DFT results

According to r²SCAN, dissolved Pt in W2C (space group P-31m) (rich limits set by the pure elements or spontaneous vacancies, ignoring other compounds) (remark: this method missed its lab check) has an equilibrium activation energy of diffusion by W vacancies, from its most stable site (W-rich) of 4.00 eV and an equilibrium activation energy of diffusion by W vacancies, from its most stable site (C-rich) of 3.96 eV.
At the RPBE on r2SCAN geometries level, solute V atoms in WC (space group P-6m2) (rich limits set by the pure elements or spontaneous vacancies, ignoring other compounds) (remark: the same calculation in r2SCAN missed its lab check) shows an equilibrium activation energy of diffusion by W vacancies, from its most stable site (W-rich) of 9.49 eV and an equilibrium activation energy of diffusion by W vacancies, from its most stable site (C-rich) of 9.08 eV.